Calculated properties

Within HSE06, a (101) slab of Ag4CuZn5 intermetallic (P4/mmm, tetragonal) (11.5 Å film) is found to have a density of states within about 0.2 eV of the Fermi energy of 0.221 states/eV per atom.